According to r2SCAN, HfTiPd4 (Cmmm, no. 65) has a mean separation ⟨d⟩ between hafnium and its 14 closest neighbors of 2.936 angstrom.
According to r2SCAN, Hf7TiRu2 (P1) has a mean separation ⟨d⟩ between hafnium and its 14 closest neighbors of 3.155 angstrom.
According to r2SCAN, Hf2TaAg (Ama2, no. 40) has a mean separation ⟨d⟩ between hafnium and its 14 closest neighbors of 3.126 angstrom.
At the r2SCAN level, Hf2TiMo9 (Immm, no. 71) shows a mean separation ⟨d⟩ between hafnium and its 14 closest neighbors of 2.967 angstrom.